First-principles data

| crystal | symmetry | system | functional | result |
|---|---|---|---|---|
| Ga5NP3As | R3m | (11-20)-oriented surface, 5.6 Å thick layer | GGA-PBEsol | EA 4.83 eV |
| SrHfCu4Al2 | P-6m2 | - | GGA-PBEsol | DOS near EF (about ±0.4 eV) 0.469 states/eV per atom |